Crystal & Space group & System & Functional & Remark & Result \\
\hline
IrNi4 & No. 139 & - & HSE12s & - & magnetic moment 0.86 μB per atom \\
CoF6Sn & No. 148 & - & GGA-PBEsol & - & formation energy -2.17 eV per atom \\
AgBiSn & No. 216 & - & HSE12+SOC & - & theoretical band gap 0.00 eV \\
V2ReS6 & Cm & - & r2SCAN+D3(BJ) & - & mean distance from the V site to its 6 nearest neighbours 2.335 Å \\
C7H4BrNS & No. 4 & at a pressure of 1.5 GPa & GW (G0W0 from PBEsol) & - & theoretical band gap 4.14 eV \\
SeTiZr3 & No. 221 & - & N12 & - & volume 23.4 Å³ per atom \\
Ca3O6S & No. 148 & in the unit cell of Ca3SeO6 & LDA & - & hole mass (harmonic mean over directions) 2.304 m_e \\
GeSc4Te3 & No. 65 & Immm configuration, 42% heteroatomic pairs & r2SCAN-L & doubtful: it includes the strain energy of another functional's geometry & energy relative to the Cmmm order -0.045 meV/atom \\
Au3C6KN6Pt & No. 149 & - & r²SCAN & doubtful: a missing or small moment may come from starting with too little spin, or none & density of states within about 0.4 eV of the Fermi level 0.330 states/eV per atom \\
Ge3Mg4N8Si & No. 81 & - & HSE & - & density 4.159 g/cm³; mean distance to the nearest neighbour 1.882 Å; lattice constant a 4.652 Å; lattice constant c 8.399 Å; mean distance from the Mg site to its 4 nearest neighbours 2.085 Å \\
AgLi3Lu4S8 & No. 164 & - & PET-OMat-S (machine-learned potential) & - & shear modulus (Hill average) 21.31 GPa; Young's modulus (Hill average) 56.32 GPa; elastic constant C11 117.7 GPa; elastic constant C12 37.65 GPa; elastic constant C13 18.07 GPa; elastic constant C33 96.41 GPa \\
Co2Ni3 & C2/m & - & AM05 & - & magnetic moment 1.03 μB per atom \\